First-principles data

rearranged fluorinated β-Ga2O3(010) (terminal F and μ-F) + 0.7 adsorbed HF/nm², removal of one surface atom as GaF3(g), 1.37 nm² cell; RPBE//r²SCAN+rVV10 (remark: not checked against measurements; a rebuilt layer, which a real surface needn't reach; an upper bound); ΔE_rem (minimum over sites found, any ligands supplied by the surface): 2.08 eV
regular O atom near the interface of amorphous Al2O3 on cubic bixbyite (Ia3̄) In2O3(001), 0.1 Å into the amorphous Al2O3 from interface 1, total charge +1, reaction: O-H → H on another O, sought towards the channel's middle; r²SCAN + harmonic transition-state theory (remark: one path at one site in one model; only H's modes are counted, with one too many at the saddle; no tunnelling; not checked against measurements); kr,H/kr,D at 125 °C: 1.9; kr,H/kr,D at 400 °C: 1.5
gaseous MoO2ClI, name: chloroiododioxomolybdenum; ωB97X-D3(BJ); distance from central Mo to ligand O: 1.657 Å; interatomic distance d(Mo-Cl): 2.243 Å; interatomic distance d(Mo-I): 2.571 Å; Cl-Mo-I bond angle: 111 deg; Cl-Mo-O bond angle: 110 deg; I-Mo-O bond angle: 109 deg
W on S's site beside a vacancy of S in the same plane in free-standing monolayer 2H-WS2; HSE06 (remark: such values missed their lab check); charge-state transition level (+/0) referenced to the VBM: 0.51 eV; charge-state transition level (+/0) under the CBM: 1.85 eV; ε(+1/0) − E_vac: -5.60 eV; charge-state transition level (0/-) referenced to the VBM: 1.84 eV; charge-state transition level (0/-) under the CBM: 0.53 eV; ε(0/-1) − E_vac: -4.28 eV
adsorbate-free Rh(111), C atom (in C2H5Zn; bonded to 2 H, C and Zn) of reacted ZnEt2 (split into C2H5Zn (on Rh) and C2H5 (on Rh)), coverage 1.01 per nm²; r²SCAN ΔSCF on r²SCAN+rVV10 geometries (remark: not checked against measurements; other products may be lower; a charge-transfer final state, so the main line may lie higher); core-level C 1s binding-energy shift (relative to C bonded to 2 H, C and Zn in gaseous ZnEt2, after adding the adsorbate-free surface's work function): -1.33 eV; final-state (screening) part of the C 1s shift (relative to C bonded to 2 H, C and Zn in gaseous ZnEt2, after adding the adsorbate-free surface's work function): -2.19 eV
tetragonal (P42/nmc) ZrO2:Tm with Tm at a cation-site fraction of 18.8% and compensating V_O at an O-site fraction of 4.69%, stress-free, one quasi-random Zr26Tm6O61 cell; r²SCAN (remark: not checked against measurements; the tetragonal cell is distorted, and is tetragonal only on average; nearer to cubic than to tetragonal); average ion-clamped dielectric constant ε∞: 4.84
amorphous In-Zn oxide (In:Zn = 1:3), O atom (bonded to 2 In and 2 Zn; 2.75 Å from the defect) at an O vacancy holding one H (charge -1; as H on metal; the missing O was bonded to 2 In and 2 Zn; nearest metals Zn at 1.8 Å, In at 2.0 Å, In at 2.3 Å, Zn at 2.4 Å and Zn at 3.3 Å); r²SCAN (remark: not checked against measurements; a learned potential made the glass; it may ionize in a larger cell; metals trap two of the electrons, and in HSE06 such forms are almost never as stable as charge +1; without the cell's charged background, about 0.2 eV higher per unit of positive charge; with the core hole its sign may differ); O 1s BE shift (initial state only) vs. mean O BE of the defect-free film: 0.06 eV; initial-state O 1s core-level binding energy shift relative to the same atom in the defect-free structure: -0.08 eV
noncrystalline TiO2 having OH at an areal density of 4.1 per nm², plus the surface species produced by Ru(dmbd)(CO)3 → Ru(dmbd)(CO)2* + CO, reaction Ru(dmbd)(CO)2* + H2 → Ru(dmbd)(CO)(H2)* + CO, 1.46 nm² cell, gas at 10 Pa; transition-state theory on HSE06-D3(BJ)//r²SCAN+rVV10 (remark: not checked against measurements; one patch of a glass that a learned potential made; the ligand could probably leave far faster unaided; with estimated vibrations); log10(r_net / s⁻¹) per site at 150 °C, competing reactions neglected: -13.0; log10(r_net / s⁻¹) per site at 250 °C, competing reactions neglected: -9.4; log10(r_net / s⁻¹) per site at 350 °C, competing reactions neglected: -7.0; log10(r_net / s⁻¹) per site at 450 °C, competing reactions neglected: -5.2
the gas-phase reaction CoHI → Co + HI; transition-state theory on r²SCAN-D4//ωB97M-V (remark: not checked against measurements; the saddle lies below the separated products; spin-orbit coupling is treated only roughly); log10(k∞/s⁻¹) at 200 °C: -10.6; log10(k∞/s⁻¹) at 300 °C: -6.2; log10(k∞/s⁻¹) at 400 °C: -3.1
Si(111), with one H on each top Si atom, etch step (*Si)3Si(NH2) + H2O(g) → (*Si)2Si(NH2)(OH) + *SiH (H2O breaking the Si-Si back bond), 1.15 nm² cell; HSE06-D3(BJ)//r²SCAN+rVV10 (remark: r2SCAN+rVV10 missed its lab check on barriers); activation barrier relative to the adsorbed reactants: 2.04 eV; ΔETS vs. isolated reactants: 1.75 eV; ΔE‡_rev: 1.60 eV
Cu atom inserted into amorphous HfSiO4, charge +2, mean over cells' lowest sites; r²SCAN (remark: this method missed its lab check; a learned potential made the glass); nearest-neighbour distance from Cu: 1.88 Å
BH3* → BH2* + H* on Mo(110) already carrying 8.0 × 10¹⁴ O adatoms/cm², 1.12 nm² cell; optB88-vdW//rev-vdW-DF2 (remark: the same calculation in rev-vdW-DF2 missed its lab check on clean surfaces' barriers; any barrier to entering the layer is left out); transition-state energy referenced to the vapor-phase reactant: -1.57 eV
alpha-quartz SiO2 in P3221, B on Si's site next to Mg on Si's site, charge -2, spin 1/2, about C1 symmetry, nucleus: O with 1 B at 1.47 Å and 1 Mg at 2.00 Å, with the most spin; r²SCAN on HSE06 geometries (remark: in a test radical the isotropic part was over 25% off the all-electron value); isotropic part of the ¹⁷O hyperfine tensor: -99.2 MHz; axial component of the ¹⁷O hyperfine tensor, (A∥ − A_iso)/2: -129 MHz
2H-WSe2 in P63/mmc, Sn on Se's site; DD-RSH-CAM; ZPL of the conduction-band-to-defect transition (initial charge state 0): 0.84 eV; relaxation energy E_rel (electron capture, initial charge 0): 0.13 eV; average phonon energy for electron capture in charge state 0: 19 meV; Huang–Rhys factor S (lower bound, electron capture, q = 0): 7.0; classical barrier for nonradiative electron capture in the 0 charge state: 0.95 eV; peak emission energy Eem for electron capture at charge 0 (if radiative): 0.71 eV
bare TiN(100) slab, reaction HfCp(OMe)3 → Hf(C5H5)(OMe)2* + OMe* (HfCp(OMe)3 = (cyclopentadienyl)trimethoxohafnium), 1.16 nm² cell; rev-vdW-DF2//r²SCAN+rVV10 (remark: r2SCAN+rVV10 missed its lab check on barriers; crowded by its periodic images); activation energy from the adsorbed state: 1.33 eV; saddle-point energy relative to the isolated reactants: -1.55 eV
one Fe atom on free-standing monolayer 1H-WSe2 with a vacancy of one W and three of its Se neighbours (cut from the upper face), where it lands from below; r²SCAN+rVV10 (remark: this method missed its lab check); height relative to the layer mid-plane (negative below): -0.21 Å
near-interface Si dangling bond with three C neighbours in SiO2 on the polar 4H-SiC surfaces, 0.8 Å into the 4H-SiC from interface 1, the Si face, (0001), of 4H-SiC against SiO2; HSE06 (remark: one site in one model; this method failed its lab check); ε(+1/0) − E_VBM, 4H-SiC: 1.72 eV; ε(0/-1) − E_VBM, 4H-SiC: 3.05 eV
amorphous InGaO_x (In/Ga = 3/1), Ga atom (neighbours O at 1.81, 1.83 and 1.89 Å; nearest metal In at 2.97 Å; 1.86 Å from the defect) with the most spin in its sphere at an O vacancy (charge +1; the missing O was bonded to 3 In and 1 Ga; nearest metals Ga at 1.9 Å, In at 2.1 Å, In at 2.4 Å, In at 2.5 Å and In at 3.7 Å); HSE06 on r²SCAN geometries (remark: a learned potential made the glass; this form is never the stable one in HSE06); Ns↑ − Ns↓ in the atom's PAW sphere: 0.052 electrons; np↑ − np↓ within the atomic PAW sphere: 0.073 electrons; local d spin magnetization in the PAW sphere: 0.014 electrons
amorphous InGaZnO4 of low density (5.53 g/cm³), Ga atom (bonded to 4 O; 3.28 Å from the defect) at an O vacancy holding two H (charge +2; as one H on metal and a hydroxyl; the missing O was bonded to 1 In, 1 Ga and 1 Zn; nearest metals Zn at 1.9 Å, In at 2.1 Å, Ga at 2.7 Å, Zn at 3.4 Å and Zn at 3.4 Å); LAK on r²SCAN geometries (remark: such values missed their lab check; a learned potential made the glass); quadrupole interaction constant C_Q of the ⁷¹Ga nucleus: 16.5 MHz
MgAgSb in F-43m, r2SCAN structure; r²SCAN + spin-orbit coupling + Boltzmann transport with a constant mean free path (remark: the same calculation in r2SCAN missed its lab check; without dispersion, so weakly bound layers or chains may lie too far apart; the mean Hall coefficient's sign depends on the scattering that is assumed); weak-field ordinary Hall coefficient at 295 K: -7.43 ×10⁻¹⁰ m³/C
gas-phase oxidative addition Rh(C2H4)Cp + HI → RhH(C2H4)CpI; r²SCAN-D4//ωB97X-D3(BJ) (remark: the same calculation in ωB97M-V missed its lab check on transition metals' reaction enthalpies); enthalpy change from reactants to products at 298 K: -192.7 kJ/mol
amorphous In-Ga-Zn oxide (In:Ga:Zn = 3:2:1), In atom (neighbours O at 2.04, 2.06, 2.07 and 2.07 Å; nearest metal Ga at 3.27 Å; 5.02 Å from the defect) at an O vacancy (charge +1; the missing O was bonded to 1 In, 1 Ga and 1 Zn; nearest metals Ga at 1.9 Å, Zn at 2.5 Å, In at 2.6 Å, In at 3.1 Å and Ga at 3.4 Å); HSE06 on r²SCAN geometries (remark: a learned potential made the glass; it may ionize in a larger cell; this form is never the stable one in HSE06); Ns↑ − Ns↓ in the atom's PAW sphere: 0.006 electrons; np↑ − np↓ within the atomic PAW sphere: 0.003 electrons; local d spin magnetization in the PAW sphere: 0.001 electrons
the gas-phase reaction [InMe2Et]2 → 2 InMe2Et; CCSD(T)//PBE0-D3(BJ); dissociation enthalpy (T = 298 K): 43.1 kJ/mol
gaseous NbFCl2⁺, doublet, cation of: dichlorofluoroniobium; ωB97X-D3(BJ); harmonic vibrational wavenumber (mode 1 of 6, in increasing order): 55 cm⁻¹; harmonic vibrational wavenumber (mode 2 of 6, in increasing order): 117 cm⁻¹; harmonic vibrational wavenumber (mode 3 of 6, in increasing order): 161 cm⁻¹; harmonic vibrational wavenumber (mode 4 of 6, in increasing order): 483 cm⁻¹; harmonic vibrational wavenumber (mode 5 of 6, in increasing order): 531 cm⁻¹; harmonic vibrational wavenumber (mode 6 of 6, in increasing order): 788 cm⁻¹